CaLa2H8 [Immm]; r2SCAN; ΔE(VB1–VB2): 1.00 eV
K2AgInF6 [R-3]; r2SCAN; ΔE(VB1–VB2): 0.00 eV